* Mn6Nb3TaTi2 in I4mm: GAM (remark: doubtful: it includes the strain energy of another functional's geometry) energy of mixing from TiNb2Mn3 and TiTa2Mn3 in the P4/mmm structure 0.664 meV/atom